DFT results

C<sub>14</sub>H<sub>24</sub>N<sub>2</sub>NiO<sub>15</sub>P<sub>4</sub> (No. 15)
functional: PBEsol+DMFT
computed band gap: 3.06 eV

CaMnRuSi<sub>2</sub> (No. 119), 120-degree spiral spin configuration
functional: HSE06 hybrid DFT
density of states within about 0.4 eV of the Fermi level: 0.378 states/eV per atom
largest spin moment on one atom: 3.408 μB

corundum-type Mg<sub>4</sub>Ta<sub>2</sub>O<sub>9</sub> (No. 165), biaxially strained by -1% in the (11-20) plane
functional: SevenNet-l3i5 (machine-learned potential)
energy relative to the unstrained cell: 1.856 meV/atom
mean in-plane stress, positive in tension: -2.697 GPa

Sb<sub>2</sub>SSe<sub>2</sub> (No. 160)
functional: DFT-LDA
electron effective mass: 0.22 m_e